Computed values

Task: estimate the LAK on r2SCAN geometries result for an In atom (bonded to 5 O and 1 H; to 6 O without the defect; 2.26 Å from the defect) at an O vacancy with one H 2.1 Å away (charge -1; as H on metal; the missing O was bonded to 2 Ga and 1 Zn; the metals nearest to the vacant site are Ga at 1.6 Å, Zn at 1.9 Å, Ga at 1.9 Å, Ga at 2.7 Å and Zn at 3.4 Å) in amorphous indium gallium zinc oxide with an atomic ratio of In:Ga:Zn = 2:1:1 (remark: such values missed their lab check, which had only other elements; a learned potential made the glass; it may ionize in a larger cell; metals trap two of the electrons, and in HSE06 such forms are almost never as stable as charge +1).
Answer: C_Q(¹¹⁵In) 239 MHz

Q: What does harmonic transition-state theory on RPBE//rev-vdW-DF2 give for decomposition of Ir(CH2CCH2)* to Ir* + CH2CCH2* on Si-terminated IrSi(011), axes b < a < c, pre-dosed with 16.5 Si per nm² (in-plane cell area 1.57 nm²) (remark: the surface itself rearranges; the barrier may be too low, as DFT didn't follow the whole path)?
A: The decadic logarithm of the forward rate coefficient in s⁻¹ at 200 °C is 7.5, the decadic logarithm of the forward rate coefficient in s⁻¹ at 300 °C is 8.7, the decadic logarithm of the forward rate coefficient in s⁻¹ at 400 °C is 9.6 and the log10 of the backward rate constant in site⁻¹ s⁻¹ at 300 °C and unit coverages is -2.3.

Task: estimate the B3LYP-D4/C-PCM result for the first transition state in the aqueous cleavage of the Si-N bond of SiF3-N(SiH3)2 (a cluster model of silicon nitride) by H3PO4 (1 further explicit water, etchant at 1 mol/L, associative path; at this point: Si-O forms).
Answer: Si(central)–N(leaving) bond length 1.688 angstrom, abs(ν_imag) 101 1/cm, length of the partially formed Si-O bond 2.385 angstrom and forming bond–leaving group bond angle 83 deg

Q: What does rev-vdW-DF2 give for the surface dissociation step Hf(NH3)I2* + * → Hf(NH3)I* + I* on Hf/N-terminated HfN(100) (remark: this method missed its lab check; the top lies below the separated reactants or products)?
A: The forward activation barrier from the adsorbed reactant is 0.44 eV.

Task: estimate the HSE06 on r2SCAN geometries result for an O atom (bonded to 2 Ga and 1 Zn; 2.88 Å from the defect) at interstitial H (charge -1; as H on metal; nearest metals In at 1.8 Å, Zn at 1.9 Å, Ga at 2.3 Å, In at 2.6 Å and In at 3.5 Å) in amorphous indium gallium zinc oxide with an atomic ratio of In:Ga:Zn = 2:3:1 (remark: such values missed their lab check; a learned potential made the glass; usually not the lowest form at this charge; includes a lasting rearrangement of the glass).
Answer: ¹⁷O NMR quadrupolar coupling parameter C_Q 5.64 MHz

Task: estimate the r2SCAN result for a Zn atom (bonded to 4 O; 3.73 Å from the defect) at interstitial H (charge -1; as a hydroxyl; nearest metals Zn at 2.2 Å, In at 2.4 Å, In at 2.6 Å, Zn at 2.7 Å and Zn at 2.8 Å) in amorphous indium gallium zinc oxide with an atomic ratio of In:Ga:Zn = 2:1:3 (remark: not checked against measurements; a learned potential made the glass; it may ionize in a larger cell; metals trap two of the electrons, and in HSE06 such forms are almost never as stable as charge +1; without the cell's charged background, about 0.2 eV higher per unit of positive charge; with the core hole its sign may differ).
Answer: initial-state chemical shift of the Zn 1s binding energy from its mean in the defect-free film 0.14 eV and initial-state ΔBE(Zn 1s) vs. the same atom without the defect -0.06 eV

Q: What does HISS give for a Zr interstitial (Zr_i) in monoclinic zirconium(IV) oxide (spin state with total moment 1 μB for defect charge +1 and 0 μB for defect charge 0) (remark: such barriers missed their lab check, and real ones can be far lower)?
A: The classical electron capture barrier at charge +1 from the configuration coordinate diagram is 0.01 eV and the ΔEb for e⁻ capture (Marcus), initial charge state +1 is 0.00 eV.

Q: What does r2SCAN ΔSCF give for the O atom (of those within 4 Å) whose 1s level changes most at an O vacancy (charge +2) in amorphous indium zinc oxide with an atomic In:Zn ratio of 2:1 (remark: not checked against measurements; a learned potential made the glass; some sites aren't minima in HSE06; some sites include a lasting rearrangement of the glass)?
A: The 1σ scatter in ΔEB(O 1s) over 35 sites is 0.38 eV.

Task: estimate the HSE06 result for Al on Si's site next to Al on Si's site in HfSiO4 (I41/amd) (in its lowest form at each charge) (remark: not checked against measurements).
Answer: V_rel (q = 0) 8.5 Å^3, biaxial strain coefficient of the formation energy, (001) plane, tensile strain positive, charge state q = 0 -30 meV/%, lowest slope of formation energy vs. tensile strain among defect orientations, uniaxial stress along [100], charge 0 -34 meV/% and dE_f/dε for uniaxial stress ∥ [100] (ε > 0 in tension, q = 0, max. over orientations) 5 meV/%

Task: estimate the HSE06 result for substitutional Bi on the S site (BiS) in sphalerite (zinc monosulfide) (μi = μi(pure element) for every species) (remark: not checked against measurements).
Answer: formation energy for EF in the middle of the band gap 4.33 eV, defect charge state q (EF at midgap) 0.00 e, defect formation energy ΔHD,q (q = +2, EF = EV) 2.65 eV, defect formation energy ΔHD,q (q = +1, EF = EV) 3.18 eV, defect formation energy ΔHD,q (q = 0, EF = EV) 4.33 eV and defect formation energy ΔHD,q (q = -1, EF = EV) 6.13 eV

Task: estimate the PBEsol on HSE06 geometries result for a substitutional Mg atom paired with a monovacancy (MgC–VC) in diamond (carbon) (charge +1, spin 3/2, about C2h symmetry, nucleus: C with 3 C at 1.49 to 1.51 Å and 1 Mg at 2.10 Å, with the most spin, mean of 2 alike) (remark: a state with opposed spins is lower; the ground state is unsure; not a gapped ground state in this method).
Answer: A_iso(¹³C) 33.3 MHz, ¹³C anisotropic hyperfine parameter b (A∥ = a + 2b) 16.7 MHz and N↑ − N↓ in the atom's Voronoi cell 0.442 electrons

Q: What does HSE06 give for substitutional S on the As site paired with a Ga vacancy defect (SAs–VGa) in cubic gallium monoarsenide (charge -1, spin 1/2, about Cs symmetry, nucleus: Ga with 4 As at 2.46 to 2.50 Å, 2.47 Å from the atom with the most spin, mean of 2 alike) (remark: the isotropic part lacks core polarization)?
A: The isotropic hyperfine parameter a(⁶⁹Ga) is 28.9 MHz and the axial hyperfine coupling constant b of ⁶⁹Ga (with A∥ = a + 2b) is 11.1 MHz.